DFT results

second intermediate in the aqueous cleavage of the Si-H bond of Si(SiH3)2F-H (a cluster model of silicon) by NH2O⁻, 3 further explicit waters, etchant at 1 mol/L, associative path; at this point: adduct by ωB97M-V/SMD//B3LYP-D4 -> WBI of the Si–H bond to the leaving group 0.76, intrinsic atomic orbital (IAO) charge on the Si center 0.97 e, IAO partial charge of the leaving hydrogen atom -0.28 e